clean Ru(0001) surface, surface Ru atom (bonded to H and 9 Ru; level with the adsorbate-free surface's top heavy atom; one of 2 alike) beside the adsorbed product of the step Cu(acac)2 → Cu(acac)* + acac*, at a coverage of 0.99/nm² by r2SCAN+rVV10 (remark: the product may have lower forms) → ruthenium–hydrogen bond length 2.02 angstrom, shortest Ru–Ru bond length 2.56 angstrom, max. Ru-Ru bond distance 2.76 angstrom
bare RuAl(110), surface Ru atom (bonded to H, 6 Al and 4 Ru, and to Si of the adsorbate; 0.2 Å above the adsorbate-free surface's top heavy atom) beside intact adsorbed SiH3, coverage 1.00 per nm² by r2SCAN+rVV10 (remark: partly dissociated, with a bond stretched by over 18%; at best metastable, as a reacted form is lower) → ruthenium–hydrogen bond length 1.69 angstrom, shortest Ru–Al bond 2.56 angstrom, d_max(Ru–Al) 2.69 angstrom, shortest Ru–Ru bond length 2.99 angstrom, max. Ru-Ru bond distance 3.15 angstrom, Ru–Si bond length to the adsorbate 2.65 angstrom